formula, space group, method, remark, result
Sc₆ON₂, No. 164, r2SCAN, -, formation energy -1.6 eV per atom
orthorhombic Mo₂C(101)/rhombohedral CuAlO₂(011̄2), -, r2SCAN+rVV10, this method failed a lab check: work of separation, work of separation 1.80 J/m²
hexagonal MoS₂(0001)/orthorhombic BaI₂(100) heterojunction, -, r2SCAN+rVV10 with HSE06 band edges, -, valence offset (film less substrate) 1.25 eV; conduction offset (film less substrate) -1.20 eV
"cubic CaS(100)/cubic SiGe(110), coincidence cell 2", -, r2SCAN+rVV10, -, work of separation 0.548 J/m²; shortest distance across 2.37 Å; interface dipole -2.13 eV
α-W(110)/zircon-type ZrSiO₄(110), -, r2SCAN+rVV10, -, shortest distance across 2.05 Å; interface dipole 0.409 eV
cubic Ar(111)/monoclinic Ta₂O₅(100), -, r2SCAN+rVV10, -, work of separation 0.151 J/m²; shortest distance across 3.30 Å; interface dipole -0.0828 eV
Hf6ZrSnO16, P-42m, r2SCAN, -, formation energy -3.5 eV per atom
C2/m As2Te3(001) on Fm-3m ZrO2(111), -, r2SCAN+rVV10, -, work of separation 0.352 J/m²; shortest distance across 1.83 Å; interface dipole 0.208 eV
"P63/mmc NbSe2(0001) on Fm-3m Rh(110), fit 3", -, r2SCAN+rVV10, -, work of separation 2.04 J/m²; shortest distance across 2.36 Å; contact potential 1.19 eV
HfGa₅AcLa₄SrO₁₈, No. 143, r2SCAN, -, energy above competing phases 17 meV/atom
"rutile IrO₂(110)/tetragonal ZnF₂(100), coincidence cell 2", -, r2SCAN+rVV10, this method failed a lab check: work of separation, work of separation 1.43 J/m²
orthorhombic SnS(100)/orthorhombic CsPbBr₃(010) heterojunction, -, r2SCAN+rVV10 with HSE06 band edges, -, valence offset (film less substrate) 0.283 eV; conduction offset (film less substrate) -0.155 eV
Al₅Zn₄Mg₆Na₅S₂₀, No. 82, r2SCAN, -, strain at the best match to InP(001) that keeps its symmetry 0.5 %; smallest cell that fits InP(001) within 2% 35 Å²; strain at the best simple match to InP(001) that keeps its symmetry 0.5 %; strain at the best simple match to InP(001) 0.5 %
BeCo₂ReTi₂, No. 123, r2SCAN, -, formation energy -0.3 eV per atom
Fm-3m Co2FeAl(111) on P-3m1 MgI2(0001), -, r2SCAN+rVV10, -, shortest distance across 2.75 Å; interface dipole 0.854 eV
orthorhombic CaTiO₃(010)/tetragonal ZrO₂(100) heterojunction, -, r2SCAN+rVV10 with HSE06 band edges, -, valence offset (film less substrate) 0.475 eV; conduction offset (film less substrate) -1.29 eV